Crystal; Symmetry; Case; Method; Remark; Directionally averaged hole effective mass (harmonic mean) [m₀]
La3YLu2O9; #156; -1% (10-10) biaxial strain; PBEsol; doubtful; 3.352
MgAl2O4; #160; -1.2% axial strain in the [11-20] direction; PBEsol; doubtful; 3.180